Computed values

## Ga3BN3As in P3m1, trigonal
r2SCAN results
minimum optical phonon frequency ω_min at the Γ point (imaginary modes negative): 91.93 1/cm

## MgZrIrCo in F-43m
PBEsol results
minimum optical phonon frequency ω_min at the Γ point (imaginary modes negative): 169.4 1/cm